DFT results

Calculations on an ultrathin sheet of r-boron nitride (1-layer) with PBE0@PBE yield a conduction band minimum below the vacuum level of 0.68 eV. As measured, BN (cubic, F-43m) has an electron affinity of -0.3 eV.

Calculations on the (100) surface plane of Mg₂SnSiN₄ (No. 82) (t_film = 7.1 Å) with r2SCAN+D3(BJ) yield a vacuum work function of 5.47 eV.

With PBE, we obtain for SrHCl (P4/nmm) a calculated VBM–CBM gap of 4.03 eV.

Calculations on a neutral vacancy on the nitrogen sublattice (V_N) in germanium nitride (Ge₃N₄) (No. 220) (28-atom simulation cell) with PBE+D3 yield a net μ_spin per cell of 0.919 μB and a largest single-site spin moment (m_max) of 0.149 μB.